| Formula | Space group | Case | Method | Result |
|---|---|---|---|---|
| Y2Tc3Si | P63/mmc | spin-orbit: if heavy | linear response in r²SCAN | electron-phonon coupling parameter λ$_{el}$-ph 0.51 |
| Pt$_{5}$Ru | #123 | (102) face | r2SCAN | work function Φ 5.36 eV |
| Cs3InSb2 | Ibam | - | HSE06 | calculated electronic band gap 1.24 eV |
| Al2AsP | P-4m2 | (112) surface | r2SCAN | specific surface energy 0.94 J/m^2 |
| HgNi | #221 | - | r2SCAN | magnetization M 0.00 μB per atom |
| lutetium tungstate (Lu$_{2}$W$_{3}$O$_{12}$) | #6 | - | r2SCAN | E$_{form}$ -2.77 eV atom⁻¹ |
| SnGa$_{3}$In$_{2}$Bi$_{2}$O$_{11}$ | #156 | (0001) face | r2SCAN | specific surface energy 0.37 J/m^2 |
| Nb$_{2}$CH$_{2}$ | #43 | - | r2SCAN | mass density 7.13 g/cm³; ΔE vs. competing phases 129 meV per atom; cohesive energy 5.37 eV atom⁻¹; total DOS at the Fermi energy 0.19 per eV per atom |
| RhFeLa$_{2}$O$_{6}$ | #14 | - | r²SCAN+U | shear modulus μ 70 GPa; Young's modulus 187 GPa |
| SbTe$_{3}$ | #166 | element: Te | r²SCAN, with a core hole | average Te 3d5/2 core-electron binding energy (CEBE) in the core-hole approach 572.79 eV; largest Te 3d5/2 core-level shift between any two sites 1.52 eV |
| Al$_{6}$ZnSi$_{2}$ | #12 | (010) face | r²SCAN+rVV10 | work function Φ 4.33 eV |
| Ga$_{2}$AuLi | #225 | (211) face | r2SCAN | specific surface energy 0.52 J/m^2 |